Calculations on WTe2 in Pmn21 (+2% uniaxial strain along [010], other dimensions held) with vdW-DF-C09 yield a DOS near EF (about ±0.4 eV) of 0.299 states/eV per atom.

With PBE+D3(BJ), we obtain for ScGaS3 in P3m1, no. 156 (under 1 GPa) a mean atomic volume of 20.5 A^3/atom.

Calculations on ScAlGaN3 in Cm with DFT (PBEsol) yield an average distance from the Al site to its 4 nearest neighbors of 1.931 angstrom.

Calculations on InAlO3 in R3m with MACE-MPA-0 (machine-learned potential) yield a mean atomic volume of 11.0 A^3/atom.